Calculated properties

tetragonal Sr-Rh-Zn compound SrRh2Zn2 (I4/mmm) / DFT-r2SCAN / product of resistivity and electron mean free path along the least favourable axis 19.9 ×10⁻¹⁶ Ω m²
Ta5Mo2 (C2/m) / DFT-r2SCAN / product of resistivity and electron mean free path along the least favourable axis 11.0 ×10⁻¹⁶ Ω m²
hexagonal Pt2AsTe (P-6m2) / DFT-r2SCAN / product of resistivity and electron mean free path along the least favourable axis 10.4 ×10⁻¹⁶ Ω m²
orthorhombic La-Y-Al compound LaY5Al6 (Immm) / DFT-r2SCAN / product of resistivity and electron mean free path along the least favourable axis 27.7 ×10⁻¹⁶ Ω m²
rhombohedral Zn-Ga-Al compound ZnGa12Al6 (R-3) / DFT-r2SCAN / product of resistivity and electron mean free path along the least favourable axis 12.4 ×10⁻¹⁶ Ω m²
monoclinic Zn-Ga compound Zn5Ga7 (C2/m) / DFT-r2SCAN / product of resistivity and electron mean free path along the least favourable axis 17.1 ×10⁻¹⁶ Ω m²
hexagonal La-Au-Zn compound LaAuZn (P63/mmc) / DFT-r2SCAN / product of resistivity and electron mean free path along the least favourable axis 16.0 ×10⁻¹⁶ Ω m²
tetragonal scandium cobalt copper silicide ScCoCuSi2 (I-4m2) / DFT-r2SCAN / product of resistivity and electron mean free path along the least favourable axis 19.2 ×10⁻¹⁶ Ω m² / transport spin polarization 57 %
orthorhombic scandium rhodium telluride Sc4RhTe (Pnma) / DFT-r2SCAN / product of resistivity and electron mean free path along the least favourable axis 81.0 ×10⁻¹⁶ Ω m²
trigonal TiHfAsP (P-3m1) / DFT-r2SCAN / product of resistivity and electron mean free path along the least favourable axis 45.3 ×10⁻¹⁶ Ω m²
hexagonal barium manganese nitride Ba3MnN3 (P63/m) / DFT-r2SCAN / product of resistivity and electron mean free path along the least favourable axis 626 ×10⁻¹⁶ Ω m²
trigonal Ga2Ti8C3N3 (P-3m1) / DFT-r2SCAN / product of resistivity and electron mean free path along the least favourable axis 52.6 ×10⁻¹⁶ Ω m²